Simulation summary

Crystal	Space group	Case	Method	Calculated electronic band gap [eV]
Mg8SiSn3	Pm-3m, no. 221	(111) surface plane, thickness t = 11.5 Å	HISS	0.82
intermetallic HfVAu4	P4/mmm, no. 123	-	PBEsol+DMFT	0.00
cesium rubidium sodium sulfide (CsRbNa2S2)	P4mm, no. 99	-	r2SCAN	2.98
silver bismuth telluride (Ag5BiTe6)	C2/m, no. 12	(010) surface plane, thickness t = 6.2 Å	r2SCAN+SOC	0.00
Ba2NiB2O6	C2/m	(100) surface, 12.3 Å film	HSE06	3.97
Hf2PtAu	P21/m	-	LDA	0.00
intermetallic RuRhPtAl3	Amm2, no. 38	(010) surface plane, thickness t = 6.2 Å	HSEsol	0.00
scandium titanium arsenide (Sc4TiAs5)	-	thin film exposing the (100) face, film thickness ~8 Å, {310}-oriented with respect to the parent cubic axes, Hf in place of the outermost Sc	HSE06	0.00
Ti4CdCu	Pmmn	-	HISS	0.00
intermetallic Ti5CuNi2	I4/mmm, no. 139	-	HSE06	0.00
intermetallic Zr4NbPd3	P4/mmm, no. 123	(110) surface plane, thickness t = 7.2 Å	HSEsol	0.00
titanium indium carbide (Ti4In2C)	I41/amd, no. 141	(001) surface plane, thickness t = 6.4 Å	HSE12s	0.00
intermetallic Nb5WMn4	P4/mmm, no. 123	(101) surface plane, thickness t = 6.0 Å	HSE06	0.00
silver arsenide (AgAs2)	P21/c, no. 14	(001) surface plane, thickness t = 7.7 Å	r2SCAN+D3(BJ)	0.00
intermetallic YAg2Al2	Fmmm, no. 69	-	r2SCAN	0.00
MoPtPd	-	(110) film, about 11 Å thick (on the ordered crystal's own axes), with Ni for the outermost Pd	HSE06	0.00